Simulation summary

[HSE06 (partly with r²SCAN force constants) + T-matrix] cubic carbon (C) (#227), Ag_C, neutral charge state, spin magnetic moment 3 μ_B (remark: not checked against measurements; leaves out scattering by the defect's spin or reorientation; from a small supercell, whose images affect the defect strongly): resonant phonon-scattering frequency = 5.3 THz
[PBEsol (partly with r²SCAN force constants) + T-matrix] cubic gallium phosphide, H_i, charge state -1 (remark: not checked against measurements; the defect's scattering is probably a little low; a weak resonance can come from the cell's size): resonant phonon-scattering frequency = 1.5 THz
[r²SCAN + T-matrix] 3C-silicon carbide, Ti_Si, neutral charge state (remark: not checked against measurements): resonant phonon-scattering frequency = 6.6 THz
[r²SCAN + T-matrix] rhombohedral indium gallium zinc oxide (ZnInGaO4) (#160), Fe_Zn, ordered configuration, +2 charge state, 4 unpaired spins (remark: not checked against measurements; the defect's scattering is probably a little low; a weak resonance can come from the cell's size; leaves out scattering by the defect's spin or reorientation; the real, disordered material conducts heat much less well): resonant phonon-scattering frequency = 2.2 THz
[PBEsol (partly with r²SCAN force constants) + T-matrix] wurtzite aluminum nitride (#186), Cd_Al, charge state -1 (remark: not checked against measurements; the defect's scattering is probably a little low; a weak resonance can come from the cell's size; from a small supercell, whose images affect the defect strongly): resonant phonon-scattering frequency = 3.2 THz
[r²SCAN + T-matrix] beta-silicon nitride, Au_Si, relaxed off-site Au configuration, -3 charge state (remark: not checked against measurements; the defect's scattering is probably a little low; a weak resonance can come from the cell's size; this method makes the pure crystal's conductivity far too high): resonant phonon-scattering frequency = 1.9 THz
[r²SCAN + T-matrix] sapphire (alumina), P_Al, relaxed off-site P configuration, -2 charge state (remark: not checked against measurements; the defect's scattering is probably a little low; a weak resonance can come from the cell's size): resonant phonon-scattering frequency = 3.6 THz
[HSE06 (partly with r²SCAN force constants) + T-matrix] cubic aluminum antimonide (AlSb) (#216), B_Sb, charge state -2 (remark: not checked against measurements; the defect's scattering is probably a little low; a weak resonance can come from the cell's size): resonant phonon-scattering frequency = 3.2 THz
[r²SCAN + T-matrix] zinc-blende BP (F-43m), As on P's site, neutral (remark: not checked against measurements): resonant phonon-scattering frequency = 5.8 THz
[r²SCAN + T-matrix] cubic magnesium oxide (MgO) (#225), Co_Mg, neutral charge state, spin magnetic moment 3 μ_B (remark: not checked against measurements; leaves out scattering by the defect's spin or reorientation): resonant phonon-scattering frequency = 5.8 THz
[r²SCAN + T-matrix] zinc-blende GaAs (F-43m), Ni on Ga's site, charge -1, 2 unpaired electrons (remark: not checked against measurements; the defect's scattering is probably a little low; a weak resonance can come from the cell's size; leaves out scattering by the defect's spin or reorientation): resonant phonon-scattering frequency = 1.4 THz
[r²SCAN + T-matrix] silicon-I, Ta_Si, relaxed off-site Ta configuration, +1 charge state (remark: not checked against measurements): resonant phonon-scattering frequency = 2.0 THz